Simulation summary

Formula & Symmetry & System & Functional & Remark & Theoretical bandgap energy [eV] & experiment \\
\hline
rhodochrosite (manganese carbonate) & - & - & DFT (LDA) & not the ground state & 1.97 & - \\
tetragonal NaLaTi$_2$O$_6$ & P4/mmm & - & PBEsol0 & - & 4.08 & - \\
SrMg2N2 & P-3m1 & - & GW (G0W0@PBE) & - & 2.58 & - \\
monoclinic W$_2$S$_3$Se & P2/m & - & DFT (LDA) & - & 0.77 & - \\
orthorhombic MgCoGeO$_4$ & Imma & (010) in-plane biaxial strain of -0.5% & hybrid DFT (HSE06) & - & 3.28 & - \\
monoclinic IrCoNi$_2$Si$_4$ & Pm & - & DFT (r2SCAN) & - & 0.00 & - \\
orthorhombic P$_2$S$_5$ & Fdd2 & - & DFT (PBE) & - & 1.47 & - \\
kyanite (Al2SiO5) & P-1 & - & PBE0 & - & 7.95 & band gap 9.4 eV (kyanite, 300 K, normal-incidence specular reflectance) \\